[GAM] Sn2HgMgAs4 [I-4, tetragonal]: incompressibility = 39 GPa
[PBEsol] Cu3Pt2Ir [Pmmm, orthorhombic]: incompressibility = 237 GPa